Calculated properties

LAK on r2SCAN geometries run on a-InGaZnO4 (low density, 5.24 g/cc), Zn atom (bonded to 4 O; 2.74 Å from the defect) at interstitial H (charge +1; as a hydroxyl; nearest metals In at 2.6 Å, Zn at 2.7 Å, Zn at 2.7 Å, Zn at 2.7 Å and Ga at 3.3 Å) (remark: such values missed their lab check; a learned potential made the glass) finished: ⁶⁷Zn quadrupolar coupling constant C_Q = 30.5 MHz
LAK on r2SCAN geometries run on amorphous In-Ga-Zn oxide (In:Ga:Zn = 1:3:6), Zn atom (bonded to 4 O; 3.07 Å from the defect) at interstitial H (charge +1; as a hydroxyl; nearest metals Zn at 2.4 Å, Zn at 2.5 Å, Zn at 2.7 Å, Ga at 2.9 Å and In at 2.9 Å) (remark: such values missed their lab check; a learned potential made the glass) finished: ⁶⁷Zn quadrupolar coupling constant C_Q = 26.2 MHz
HSE06 on r2SCAN geometries run on amorphous In-Zn-O with In:Zn = 1:3, Zn atom (neighbours O at 1.89, 1.90, 2.11 and 2.26 Å; nearest metal Zn at 2.85 Å; 3.63 Å from the defect) at interstitial H (charge +1; as a hydroxyl; nearest metals Zn at 2.1 Å, Zn at 2.4 Å, In at 2.6 Å, In at 2.7 Å and Zn at 2.7 Å) (remark: such values missed their lab check; a learned potential made the glass; includes a lasting rearrangement of the glass; the sign means little, as η is near 1) finished: ⁶⁷Zn quadrupolar coupling constant C_Q = -40.2 MHz, quadrupole asymmetry parameter η = 0.95